compound  space group  case  method  result
CsNa<sub>2</sub>Bi  Pmmn, No. 59  -1% uniaxial strain along [010]  r²SCAN  lowest optical phonon at the zone centre (negative if imaginary) 36.45 cm⁻¹
Al2SeS  P3m1  on the lattice of Ga2SeS  HSE06+D3  lowest optical phonon at the zone centre (negative if imaginary) 21.00 cm⁻¹
Li<sub>3</sub>AsO<sub>4</sub>  I-42m, No. 121  -  r²SCAN  lowest optical phonon at the zone centre (negative if imaginary) 255.1 cm⁻¹; mean electronic relative permittivity 2.680; long-wavelength refractive index (mean over directions) 1.637; birefringence (extraordinary less ordinary index) 0.009
CuAu-ordered CuInS<sub>2</sub>  P-4m2, No. 115  +1.5% biaxial strain in the (110) plane  BEEF-vdW  lowest optical phonon at the zone centre (negative if imaginary) 63.71 cm⁻¹
V<sub>6</sub>CuAu  Pm-3, No. 200  -  GGA-PBEsol  lowest optical phonon at the zone centre (negative if imaginary) 116.0 cm⁻¹
Ag<sub>2</sub>GeSe<sub>2</sub>Te  Cmc2<sub>1</sub>, No. 36  -  PET-OMat-S (machine-learned potential)  lowest optical phonon at the zone centre (negative if imaginary) 22.53 cm⁻¹; mean lattice thermal conductivity at 300 K 0.450 W/(m K); mean lattice thermal conductivity at 300 K with a single isotope of each element 0.451 W/(m K)
CaAgSeCl  R-3m, No. 166  -  HSE06+D3  lowest optical phonon at the zone centre (negative if imaginary) 46.29 cm⁻¹
CaCdO<sub>2</sub>  P3<sub>1</sub>21, No. 152  -  MACE-MPA-0 (machine-learned potential)  lowest optical phonon at the zone centre (negative if imaginary) 56.02 cm⁻¹
orthorhombic CdP<sub>2</sub>  -  -2.4% biaxial strain in the (001) plane  HSE  lowest optical phonon at the zone centre (negative if imaginary) 59.42 cm⁻¹
Sn<sub>3</sub>Si<sub>7</sub>  I-4m2, No. 119  -3% uniaxial strain along [110]  r²SCAN  lowest optical phonon at the zone centre (negative if imaginary) 36.26 cm⁻¹
ZnSnF<sub>6</sub>  R-3, No. 148  +1.5% biaxial strain in the (0001) plane  r²SCAN  lowest optical phonon at the zone centre (negative if imaginary) 113.1 cm⁻¹; mean electronic relative permittivity 2.230; long-wavelength refractive index (mean over directions) 1.493; birefringence (extraordinary less ordinary index) 0.008
Ga<sub>2</sub>Al<sub>3</sub>As<sub>5</sub>  Cm, No. 8  at 2 GPa  r²SCAN  lowest optical phonon at the zone centre (negative if imaginary) 75.00 cm⁻¹